{"formula": "In3GaO6", "sg": "R32", "xc": "r²SCAN+D3(BJ)-ATM", "formation energy from the elements [eV atom⁻¹]": -1.88}
{"formula": "NiCoB2", "sg": "P2_1/m, monoclinic", "xc": "PBEsol", "formation energy from the elements [eV atom⁻¹]": -0.39}